Ta4MgN3 in P-1 by r2SCAN with HSE06's edges → ΦBn on GaN(10−10) (r2SCAN, HSE06 band edges) 1.94 eV, Schottky barrier height for holes φBp at the GaN(10−10) contact, calculated with r2SCAN and HSE06 band-edge positions 1.26 eV